Computed values

When substitutional Cu on Sc sites at the Σ5 (210)[001] STGB in L1₂ Al3Sc (2.68 solutes per nm² of boundary) is calculated with r2SCAN, the shortest Cu–Al interatomic distance is 2.52 Å, the shortest Cu–Sc interatomic distance is 2.83 Å and the additional expansion perpendicular to the boundary plane vs. the clean boundary is -0.10 Å.